{"formula": "gas-phase reaction AlF(OH)2 → Al(OH)2 + F", "xc": "PBE0-D3(BJ)", "Al-F internuclear distance to the outgoing ligand in the undissociated reactant [angstrom]": 1.642, "total WMBO to the leaving ligand": 0.65, "relaxed force constant of the bond that breaks [N/m]": 473, "q_Bader(LG), reactant (LG = leaving group) [e]": -0.87, "D_e to unrelaxed fragments [kJ/mol]": 636}
{"formula": "gas-phase reaction AlF2 → AlF + F", "xc": "PBE0-D3(BJ)", "Al-F internuclear distance to the outgoing ligand in the undissociated reactant [angstrom]": 1.647, "total WMBO to the leaving ligand": 0.69, "relaxed force constant of the bond that breaks [N/m]": 449, "q_Bader(LG), reactant (LG = leaving group) [e]": -0.89, "D_e to unrelaxed fragments [kJ/mol]": 441}